First-principles data

Formula, Theory, Minimum adsorbate–surface Al–Cu distance [angstrom], Shortest bond from adsorbate Al to surface Al [angstrom], Minimum adsorbate–surface H–Al distance [angstrom], Longest intra-adsorbate Al-H bond length [angstrom]
AlH3 adsorbed on Al/Cu-terminated θ-CuAl2(101), rev-vdW-DF2, 2.43, 2.75, 1.77, 1.75